First-principles data

GeBiSbSe4, atomically thin sheet / GGA-PBE (remark: doubtful) / EA 4.90 eV
beta-Si3N4, (0001) facet, film thickness 5.8 Å / HSE06@PBE / EA 3.41 eV; vs observed: Si3N4 (amorphous): electron affinity = 2 eV
SnO, sheet / PBE+D3(BJ) / EA 2.41 eV
Tl2ClBr (R-3m, rhombohedral), (11-20) facet, film thickness 6.8 Å / PET-MAD-S 1.6 (machine-learned potential) / E_surf 0.23 J/m^2
HCdOCl (P63mc, hexagonal), neutral point defect Cd_i, periodic cell with 32 atoms / GGA-PBEsol / maximum atomic displacement in the host lattice 2.243 angstrom
Pd3Ni4Ge4Si (Fmm2, orthorhombic), point defect Co_Pd (site 1 of 2), sublattice concentration 1/6 / r²SCAN (remark: doubtful: the average over energy may be far from the value at the Fermi level itself, and can even change the other way) / near-Fermi-level density of states (DOS, window half-width ≈ 0.4 eV) 0.463 states/eV per atom
CoNiSi2 (Pmc21, orthorhombic), (010) facet, film thickness 11.7 Å / DFT-LDA / WF 4.49 eV
GeSiO4 (Cmmm) / r²SCAN / shear modulus (VRH average) 183.4 GPa / E_Hill 452.4 GPa / isotropic Poisson ratio (VRH) 0.234 / longitudinal acoustic velocity (polycrystalline average) 9.946 km/s / shear sound speed (polycrystalline) 5.864 km/s / Debye temperature from elastic constants 946.1 K